Calculated properties

ε-dititanium nitride, neutral nitrogen vacancy defect
functional: r2SCAN
change in net magnetic moment per vacancy: 0.00 μ_B

SrGeO$_2$ (space group Pmmn, orthorhombic)
functional: r2SCAN
E$_g$^dir (r2SCAN starting bands): 2.19 eV

K2Na2OBr2 (space group I4/mmm)
functional: r2SCAN+rVV10
bulk modulus: 25 GPa

CoCd$_3$Zn$_4$Sn$_8$Sb$_{16}$ (space group I$\bar{4}$, tetragonal)
functional: r2SCAN+rVV10
highest magnetic moment on any atom: 2.05 μ_B
saturation magnetic polarisation J$_s$: 0.00 T
energy of the lowest non-ferromagnetic order relative to the ferromagnetic state: -49 meV per magnetic atom

GaNb(PO4)2(SO4) (space group Cc)
functional: an optimally tuned hybrid (PBE-based)
tuned short-range Fock exchange fraction α: 35.0 %
spread Ω of the Wannier function used in the optimal tuning: 0.84 Å²

SrFeTeO$_6$ (space group C2, monoclinic)
functional: r2SCAN+U
enthalpy of formation: -1.83 eV per atom

ordered ZnSe$_{0.2}$S$_{0.8}$ (space group I$\bar{4}$, tetragonal), (210) surface plane
functional: r2SCAN
ionization energy: 6.23 eV

Hf$_3$Co$_2$Au$_3$ (space group P4/mmm, tetragonal)
functional: r2SCAN
shear modulus μ: 52 GPa
Young's modulus (Y): 141 GPa

Gd$_2$PdAl$_3$ (space group P6$_3$/mmc, hexagonal)
functional: r2SCAN
calculated density: 7.02 g/cc
formation energy ΔE$_{cp}$ relative to the most competing phases: 7 meV atom⁻¹
E$_{coh}$: 4.53 eV per atom
density of states at the Fermi energy: 0.65 per eV per atom

MgAl$_2$Te$_4$ (space group I$\bar{4}$, tetragonal), (101) surface plane
functional: r2SCAN+rVV10
remark: may be polar
surface energy per unit area: 0.52 J/m^2

Sc$_5$Te$_3$ (space group P6$_3$/mcm, hexagonal)
functional: r2SCAN
bulk modulus: 74 GPa

Zn$_4$Ti$_5$SnO$_{16}$ (space group Cm, monoclinic)
functional: r2SCANh
calculated energy gap: 3.72 eV

Cu$_2$ZrSn (space group Fm$\bar{3}$m, cubic), (210) surface plane
functional: r2SCAN
surface energy per unit area: 1.10 J/m^2

ordered Mg$_{0.75}$Zn$_{0.25}$O (space group Cm, monoclinic)
functional: r2SCAN
shear modulus μ: 48 GPa
Young's modulus (Y): 128 GPa

Ba$_6$GeO$_2$ (space group C2/m, monoclinic), (001) surface plane
functional: r2SCAN
adsorption energy of the undissociated H$_2$ molecule with the r²SCAN meta-GGA: -0.08 eV

BaCu2Te2 (space group Pnma)
functional: HSE06 with spin-orbit coupling where it matters, averaged at 300 K, over all directions
HSE06 mean hole effective mass m$_h$*: 0.44 m_0

BaBi$_2$O$_6$ (space group P$\bar{3}$1m, trigonal)
functional: PBEsol
shear modulus μ: 31 GPa
Young's modulus (Y): 81 GPa

Cu2Te2Se (space group P-1), (1-10) surface
functional: r2SCAN
work function φ: 4.92 eV

Ag3Hf2F14 (space group P-1)
functional: r2SCAN
highest magnetic moment on any atom: 0.61 μ_B
saturation magnetic polarisation J$_s$: 0.00 T

Sc$_3$Sb$_2$S (space group P$\bar{3}$m1, trigonal), (10$\bar{1}$2) surface plane
functional: RPBE
H$_2$O adsorption energy (RPBE): -0.50 eV

Nb3Se2 (space group I4/mmm)
functional: optB86b-vdW
calculated density: 7.45 g/cc
formation energy ΔE$_{cp}$ relative to the most competing phases: 24 meV atom⁻¹
density of states at the Fermi energy: 0.40 per eV per atom

Ba$_2$ZrSe$_2$S$_2$ (space group I4/mmm, tetragonal)
functional: HSE06
calculated energy gap: 1.15 eV

HgAl2Se4 (space group Fd-3m)
functional: r2SCAN
calculated energy gap: 0.93 eV

Sr$_7$Ag$_3$ (space group P6$_3$mc, hexagonal), (10$\bar{1}$1) surface plane
functional: r2SCAN
surface energy per unit area: 0.48 J/m^2

L12 ScIn$_3$, (211) surface plane
functional: r2SCAN
work function φ: 3.96 eV

NiPdP (space group P$\bar{6}$2m, hexagonal), (21$\bar{3}$1) surface plane, no spin
functional: r2SCAN
surface energy per unit area: 1.00 J/m^2

Bi$_3$TeS$_6$ (space group P2$_1$/m, monoclinic), (211) surface plane
functional: r2SCAN+rVV10
surface energy per unit area: 0.36 J/m^2

strontium hydroxide (space group Pnma, orthorhombic), (100) surface plane
functional: r2SCAN+rVV10
ionization energy: 5.23 eV

Zn$_8$OsTa$_7$O$_{28}$ (space group P1, triclinic)
functional: r2SCAN
mean atomic volume: 12.4 Å³/atom

GdMg$_3$Ni$_8$ (space group R3m, rhombohedral)
functional: r2SCAN
calculated energy gap: 0.00 eV

HgS$_2$O$_7$ (space group P$\bar{1}$, triclinic)
functional: r2SCAN
mean atomic volume: 15.2 Å³/atom

Ga$_2$AlAsTe$_3$ (space group Cc, monoclinic)
functional: HSE06
calculated minimum direct band gap: 1.54 eV
calculated SOC-corrected band gap: 1.24 eV
calculated density: 5.09 g/cc
formation energy ΔE$_{cp}$ relative to the most competing phases: 23 meV atom⁻¹